| compound | space group | system | functional | remark | highest Γ-point phonon frequency [cm^-1] |
|---|---|---|---|---|---|
| tetragonal YFe2Ga2C | P4/mmm | +3% equibiaxial strain in (001), other strain components zero | DFT-PBEsol | without LO-TO splitting | 435 |
| TaW3Mo4 | Pmmm | - | DFT-r2SCAN | without LO-TO splitting | 270 |